| Crystal | Space group | System | Functional | Result |
|---|---|---|---|---|
| (111)-oriented Al3 Co1 surface | Pm-3m | film thickness 10.8 Å | PW91 | density of states within about 0.2 eV of the Fermi energy 0.465 states/eV per atom |
| (11-20)-oriented C1 Hf1 Mo1 N1 surface | P3m1 | film thickness 8.9 Å | r2SCAN meta-GGA | density of states within about 0.2 eV of the Fermi energy 0.545 states/eV per atom |
| orthorhombic NiGe | Pnma | (100) surface, 8.1 Å film | GGA-PBE | density of states within about 0.2 eV of the Fermi energy 0.583 states/eV per atom |
| TiGeSi | C2/c | (001) surface, 8.6 Å film | GGA-PBEsol | density of states within about 0.2 eV of the Fermi energy 0.812 states/eV per atom |
| FeSb2 (iron diantimonide) | - | (010)-oriented slab, ca. 13 Å thick, outermost antimony exchanged for arsenic | GGA-PBEsol | density of states within about 0.2 eV of the Fermi energy 0.635 states/eV per atom; electron spin polarization in an energy window around E_F -11.02 %; highest spin moment of any atom 0.955 μB |
| (001)-oriented Ag2 Ni3 Sn2 surface | C2/m | film thickness 10.0 Å | GGA-PBEsol | density of states within about 0.2 eV of the Fermi energy 0.636 states/eV per atom |
| (001)-oriented Co1 Fe1 surface | Imma | film thickness 15.9 Å | DFT-LDA | density of states within about 0.2 eV of the Fermi energy 0.835 states/eV per atom; electron spin polarization in an energy window around E_F -58.90 %; highest spin moment of any atom 2.846 μB |
| (001)-oriented B1 hafnium carbide surface | - | film thickness 18.6 Å | RPBE | density of states within about 0.2 eV of the Fermi energy 0.125 states/eV per atom |
| hcp Ru | P63/mmc | - | GGA-PBEsol | density of states within about 0.2 eV of the Fermi energy 0.833 states/eV per atom |
| Mo1 Re1 Se4 | Cm | atomically thin sheet, 1-layer | DFT-LDA | density of states within about 0.2 eV of the Fermi energy 0.426 states/eV per atom |
| VSnSe4 | P2/m | sheet, 2 layers | rev-vdW-DF2 | density of states within about 0.2 eV of the Fermi energy 0.443 states/eV per atom; electron spin polarization in an energy window around E_F 1.46 %; highest spin moment of any atom 0.363 μB |
| L10 FePt | P4/mmm | (110) surface, 9.5 Å film | DFT-LDA | density of states within about 0.2 eV of the Fermi energy 0.915 states/eV per atom; highest spin moment of any atom 2.987 μB |